| compound | system | method | remark | lower limit of log10 of the uptake rate on W(110) over that on Si3N4 (250 °C) | lower limit of log10 of the uptake rate on W(110) over that on Si3N4 (350 °C) | upper limit of log10 of the uptake rate on W(110) over that on Si3N4 (250 °C) | upper limit of log10 of the uptake rate on W(110) over that on Si3N4 (350 °C) |
|---|---|---|---|---|---|---|---|
| bare W(110) surface versus an amorphous Si3N4 surface with 4.3 NH2 per nm² and 4.3 NH per nm² | initial uptake of (tert-butylimido)tris(dimethylamido)tantalum after the inhibitor (dimethylamino)trimethylsilane (100 Pa; a layer with a one-molecule gap in each cell wherever it stays), 10 Pa precursor partial pressure | transition-state theory on r²SCAN+rVV10 (no better than guessing on published processes) | this method missed its lab check on sticking probabilities; first steps on ideal surfaces, not a film's selectivity; one patch of a glass that a learned potential made; the limits are for a further step that takes 1 s or no time; the slab has a lower form; this approach missed its lab check on selectivity; uptake on W(110) is rough | 1.1 | -1.4 | 2.5 | 3.4 |